According to one-shot HSE06 on r2SCAN+rVV10 orbitals and geometries, an unsupported 8-cation-layer slab model of the (011̄2) surface of α-Al₂O₃ (corundum, R3̄c) (1 oxygen per 24 Å² of each face exchanged for 2 chlorine apiece, indices for lattice parameters 4.8, 4.8 and 13.0 Å) (remark: not checked against measurements; the k-mesh can miss a band edge) has an electron affinity (from the bulk band edge, mean of both faces) of 1.79 eV.
At the r2SCAN+rVV10 level, a free-standing (101) film of 8 cation layers cut from polar orthorhombic (Pca21) Hf0.5Zr0.5O2 (polar axis c, Hf and Zr in alternate planes, with 3 NH3 taken up on each face per 37 Å² cell) (remark: not checked against measurements; it may have no barrier to the lower form; some molecules are loosely bound and turn easily; sensitive to the arrangement of H; only metastable; the k-mesh can miss a band edge) shows an electron affinity (from the bulk band edge, polarization's positive face) of -0.12 eV and an electron affinity (from the bulk band edge, polarization's negative face) of 0.97 eV.
At the r2SCAN+rVV10 level, a substrate-free ZrO₂ film 8 cation layers thick, cut parallel to the (101) plane of the tetragonal P42/nmc crystal (4 oxygen per 45 Å² of each face exchanged for 2 fluorine apiece, indices for lattice parameters 3.6, 3.6 and 5.2 Å) (remark: not checked against measurements; it may have no barrier to the lower form; only metastable; the k-mesh can miss a band edge) shows an electron affinity (from the bulk band edge, face with the lower vacuum level) of 3.73 eV.